DFT results

1. CaInGe (P6̄2m): LAK (remark: doubtful: it includes the strain energy of another functional's geometry) formation energy from the elements -0.4 eV/atom
2. calcium nitride hydride (Ca₂NH) (P3̄m1), +1.5% [112̄0]/[11̄00] shear strain: DFT (PBE) ΔE vs. the undeformed cell 0.507 meV/atom, shear stress σs 0.655 GPa
3. Cs2CuAsBr6 (P4/mmm), at 3 GPa: DFT (PBEsol) (remark: doubtful) density of states within about 0.2 eV of the Fermi energy 0.168 states/eV per atom
4. NiVN₂Br₂ (P6̄m2), lattice parameters set to FeVN₂Br₂ values: rev-vdW-DF2 magnetic moment 0.4 Bohr magnetons per atom